sapphire (Al2O3), Al-site vacancy (VAl), charge -1, spin 1, about C1 symmetry, nucleus: Al with 6 O at 1.83 to 1.99 Å, 1.93 Å from the atom with the most spin; r²SCAN on HSE06 geometries (remark: the isotropic part lacks core polarization); isotropic ²⁷Al hyperfine coupling a: -10.4 MHz; axial ²⁷Al hyperfine coupling b (A∥ = a + 2b): 0.55 MHz